Simulation summary

When Hf$_3$Te in I-4 is calculated with r2SCAN meta-GGA, the root-mean-square Fermi velocity is 1.80 10⁵ m/s, the plasma frequency along a is 1.60 eV, the plasma frequency along b is 1.60 eV and the plasma frequency along c is 1.17 eV.
We ran r2SCAN meta-GGA on Hf$_2$Pt in I4/mmm and found that its root-mean-square Fermi velocity is 6.73 10⁵ m/s, its plasma frequency along a is 5.37 eV, its plasma frequency along b is 5.37 eV and its plasma frequency along c is 5.22 eV.
We ran r2SCAN meta-GGA on Nb$_3$Au$_2$ in I4/mmm and found that its root-mean-square Fermi velocity is 4.26 10⁵ m/s, its plasma frequency along a is 4.52 eV, its plasma frequency along b is 4.52 eV and its plasma frequency along c is 3.53 eV.
We ran r2SCAN meta-GGA on Li$_6$MgSn$_2$ in Pnnm and found that its root-mean-square Fermi velocity is 6.87 10⁵ m/s, its plasma frequency along a is 2.76 eV, its plasma frequency along b is 2.44 eV and its plasma frequency along c is 3.20 eV.